Simulation summary

PuMoH9 (P-6m2)
functional: r2SCAN
maximum on-site magnetic moment: 4.53 Bohr magnetons
magnetisation μ0M: 0.00 T
energy by which FM order is favored over the best competing order: -28.1 meV per magnetic atom

monoclinic KLaMnWO6 (P21/m, monoclinic)
functional: r2SCAN+rVV10
maximum on-site magnetic moment: 4.08 Bohr magnetons
magnetisation μ0M: 0.00 T
energy by which FM order is favored over the best competing order: -13 meV per magnetic atom

tetragonal Ba2ScOsO6 (I4/mmm, tetragonal)
functional: r2SCAN
maximum on-site magnetic moment: 1.21 Bohr magnetons
magnetisation μ0M: 0.00 T
energy by which FM order is favored over the best competing order: -158 meV per magnetic atom

monoclinic U2BN (P21/m, monoclinic)
functional: r2SCAN
maximum on-site magnetic moment: 1.37 Bohr magnetons
magnetisation μ0M: 0.00 T
abs(P(EF)): 0.0 %
energy by which FM order is favored over the best competing order: -8 meV per magnetic atom

β-iron(II) selenide (P4/nmm, tetragonal)
functional: r2SCAN+rVV10
maximum on-site magnetic moment: 3.05 Bohr magnetons
magnetisation μ0M: 0.00 T
energy by which FM order is favored over the best competing order: -355 meV per magnetic atom

monoclinic OsO2F (C2, monoclinic)
functional: r2SCAN+rVV10
maximum on-site magnetic moment: 0.69 Bohr magnetons
magnetisation μ0M: 0.00 T
energy by which FM order is favored over the best competing order: -64.7 meV per magnetic atom

Pb2MgReO6 (Fm-3m)
functional: r2SCAN
maximum on-site magnetic moment: 0.48 Bohr magnetons
magnetisation μ0M: 0.09 T
abs(P(EF)): 96 %
energy by which FM order is favored over the best competing order: 9 meV per magnetic atom

triclinic Pr4Mn3GeO12 (P-1, triclinic)
functional: r2SCAN+U
remark: 4f moments left out
maximum on-site magnetic moment: 4.07 Bohr magnetons
magnetisation μ0M: 0.62 T
energy by which FM order is favored over the best competing order: 22 meV per magnetic atom

tetragonal Pb2VTcO6 (P4/mbm, tetragonal)
functional: r2SCAN+U
maximum on-site magnetic moment: 1.39 Bohr magnetons
magnetisation μ0M: 0.00 T
energy by which FM order is favored over the best competing order: -188 meV per magnetic atom

triclinic Pb2MnNbO6 (P1, triclinic)
functional: PBE+U
maximum on-site magnetic moment: 3.34 Bohr magnetons
magnetisation μ0M: 0.00 T
energy by which FM order is favored over the best competing order: -4 meV per magnetic atom

monoclinic CaMnAs2 (P21/m, monoclinic)
functional: r2SCAN
maximum on-site magnetic moment: 3.83 Bohr magnetons
magnetisation μ0M: 0.00 T
abs(P(EF)): 0.0 %
energy by which FM order is favored over the best competing order: -490 meV per magnetic atom

L10 MnPd (P4/mmm, tetragonal)
functional: r2SCAN
maximum on-site magnetic moment: 4.12 Bohr magnetons
magnetisation μ0M: 0.00 T
abs(P(EF)): 0.0 %
energy by which FM order is favored over the best competing order: -170 meV per magnetic atom
experiment: MnPd (CuAuI type, P4/mmm): ordered moment 4.4 μB (for Mn, 298 K, neutron diffraction)

cubic V2BO4 (F-43m, cubic)
functional: PBE
maximum on-site magnetic moment: 1.10 Bohr magnetons
magnetisation μ0M: 0.20 T
abs(P(EF)): 9 %
energy by which FM order is favored over the best competing order: 61 meV per magnetic atom

orthorhombic iron(II) sulfate (FeSO4) (Cmcm, orthorhombic)
functional: PBEsol
maximum on-site magnetic moment: 3.32 Bohr magnetons
magnetisation μ0M: 0.00 T
abs(P(EF)): 0.0 %
energy by which FM order is favored over the best competing order: -19 meV per magnetic atom
experiment: ordered moment 4.1 μB (orthorhombic, for Fe, 4.2 K)

tetragonal Na2Cr3Si2O8 (I4, tetragonal)
functional: r2SCAN+U
maximum on-site magnetic moment: 3.09 Bohr magnetons
magnetisation μ0M: 0.25 T
energy by which FM order is favored over the best competing order: -180 meV per magnetic atom

Mg2CrAsSe (P4/nmm)
functional: r2SCAN+rVV10
maximum on-site magnetic moment: 3.32 Bohr magnetons
magnetisation μ0M: 0.00 T
energy by which FM order is favored over the best competing order: -444 meV per magnetic atom

tetragonal Mn4ON2 (P42/nmc, tetragonal)
functional: r2SCAN
maximum on-site magnetic moment: 3.81 Bohr magnetons
magnetisation μ0M: 0.00 T
energy by which FM order is favored over the best competing order: -450 meV per magnetic atom

rhombohedral GdHfN2 (R-3m, rhombohedral)
functional: PBE
maximum on-site magnetic moment: 6.80 Bohr magnetons
magnetisation μ0M: 0.00 T
abs(P(EF)): 0.0 %
energy by which FM order is favored over the best competing order: -4 meV per magnetic atom

Rb2MnSb4O12 (C2/m)
functional: r2SCAN
remark: the magnetic order is undecided
maximum on-site magnetic moment: 4.19 Bohr magnetons
magnetisation μ0M: 0.00 T
energy by which FM order is favored over the best competing order: 0.0 meV per magnetic atom

LiFeP2S6 (C2)
functional: r2SCAN+rVV10
maximum on-site magnetic moment: 3.77 Bohr magnetons
magnetisation μ0M: 0.00 T
energy by which FM order is favored over the best competing order: -43 meV per magnetic atom

CdVF4 (I41md)
functional: r2SCAN
remark: the magnetic order is undecided
maximum on-site magnetic moment: 2.26 Bohr magnetons
magnetisation μ0M: 0.42 T
energy by which FM order is favored over the best competing order: 1 meV per magnetic atom

monoclinic Ac2MnVO6 (C2/m, monoclinic)
functional: r2SCAN+U
maximum on-site magnetic moment: 4.12 Bohr magnetons
magnetisation μ0M: 0.00 T
energy by which FM order is favored over the best competing order: -4 meV per magnetic atom

VOF (Pca21)
functional: PBE
maximum on-site magnetic moment: 1.52 Bohr magnetons
magnetisation μ0M: 0.70 T
energy by which FM order is favored over the best competing order: 3 meV per magnetic atom

Cr2SI2 (Fddd)
functional: r2SCAN+rVV10
maximum on-site magnetic moment: 3.42 Bohr magnetons
magnetisation μ0M: 0.63 T
energy by which FM order is favored over the best competing order: 13 meV per magnetic atom